{"compound": "WTa6", "space_group": "C2/m", "method": "DFT-PBEsol", "cell volume per atom [Å³ per atom]": 17}